{"formula": "KMnBi", "sg": "P4/nmm", "xc": "r²SCAN+rVV10", "m*_DOS,e [mₑ]": 0.16, "effective electron mass mn* in the direction of lowest mass [mₑ]": 0.16, "maximum directional electron effective mass [mₑ]": 0.21, "CB to CB+1 separation ΔE at the CBM k-point [eV]": 0.64, "hole DOS mass [mₑ]": 3.67, "lowest hole effective mass in any crystal direction [mₑ]": 0.45}